Compound & Space group & Method & Interband ε2 (3 eV) & Interband ε2 (5 eV) \\
\hline
Y$_2$NiAg & P2$_1$/m & DFT (r2SCAN) & 9.1 & 4.5 \\
Sc3SiC & Cmcm & DFT (r2SCAN) & 11 & 7.8 \\